Zn at the (11-23)[1-100] symmetric tilt boundary in hexagonal close-packed Ru, solute coverage of 1.21 nm⁻²
functional: RPBE
remark: the same calculation in r2SCAN missed its lab check
E_seg at the most stable site (reference: most stable site in bulk Ru, negative = bound): -0.90 eV